DFT results

RbCd(CO3)F (P-6m2)
functional: r2SCAN
mean Bader basin volume (Rb): 22.8 Å³
mean Bader basin volume (Cd): 14.9 Å³
mean Bader basin volume (C): 3.4 Å³
mean Bader basin volume (O): 14.2 Å³
mean Bader basin volume (F): 16.3 Å³

Mg2HfRh3 (P-3m1)
functional: r2SCAN
mean Bader basin volume (Mg): 5.2 Å³
mean Bader basin volume (Hf): 12.9 Å³
mean Bader basin volume (Rh): 23.2 Å³

MoWNb$_{3}$ (C2/m, no. 12)
functional: r2SCAN
states at the Fermi level: 0.73 per eV per atom

Ca7Sb3O2 (I4/mmm), 121Sb Mössbauer spectrum
functional: r2SCAN
mean isomer shift against InSb: 1.87 mm/s